{"compound": "cubic HgAl₂O₄", "space_group": "Fd3̄m", "method": "DD-r2SCANH with spin-orbit coupling", "excess of the least direct gap over the band gap by DD-r2SCANH [eV]": 0.00}
{"compound": "ilmenite-type TiSnO₃", "system": "interstitial H (Hᵢ)", "method": "r2SCAN+rVV10, against HSE06's band edges", "defect's deepest level, from the nearer band edge [eV]": 0.68, "defect's donor level, below the conduction-band bottom [eV]": 0.68, "defect's acceptor level, above the valence-band top [eV]": 1.21, "formation energy of interstitial H⁺ at the valence-band top [eV]": 0.31}
{"compound": "orthorhombic FeCo₅Rh₂", "space_group": "Amm2", "method": "r2SCAN meta-GGA", "net moment [μB/atom]": 1.74}
{"compound": "MgZn2O3", "space_group": "Cc", "method": "r2SCAN meta-GGA", "bulk modulus [GPa]": 141}